Simulation summary

* antifluorite Li2O, (111)-oriented surface, thickness t = 16.0 Å: HSE06@PBE E_vac − E_CBM 0.90 eV
* Sb2STe2, 2D sheet: DFT (PBEsol) (remark: doubtful) E_vac − E_CBM 4.91 eV
* Sb3GaSe4Te2 (Cm), 2D sheet, 2-layer: r2SCAN+D3(BJ) (remark: doubtful) E_vac − E_CBM 4.57 eV
* Zn5MgO6 (C2), (100)-oriented surface, thickness t = 4.8 Å: DFT (PBEsol) E_vac − E_CBM 4.22 eV